formula & system & method & remark & result \\
\hline
CH$_{2}$CCH$_{2}$* + O* -> CH$_{2}$CCH* + OH* on Ir (111) & - & harmonic transition-state theory on RPBE//rev-vdW-DF2 & - & 200 °C forward rate constant per site at unit coverages, log10(k/s⁻¹) -0.8; 300 °C forward rate constant per site at unit coverages, log10(k/s⁻¹) 1.6; 400 °C forward rate constant per site at unit coverages, log10(k/s⁻¹) 3.3; log10 of the backward rate constant in site⁻¹ s⁻¹ at 300 °C and unit coverages 2.4 \\
rutile-type TiO$_{2}$ with 2 substitutional Y on the Ti sublattice and 1 vacancy on the O sublattice per 24-formula-unit cell & stress-free P1 phase, most stable arrangement tested, ideal rutile frame with a ≤ b, single-domain state at fixed strain and 0 K & r²SCAN+rVV10 with PBEsol's Born charges and ε∞ & this method missed its lab check; the rutile cell can't hold a distortion that may lower it; a very soft mode makes the permittivity uncertain along one axis; the cell is polar, so this may be a frozen ferroelectric's response; undoped rutile TiO2 comes out much too soft & mean static dielectric constant ε$_{0}$ 152; static dielectric constant along a 79.4; zero-frequency dielectric constant for E ∥ b 90.2; c-axis static dielectric constant 288 \\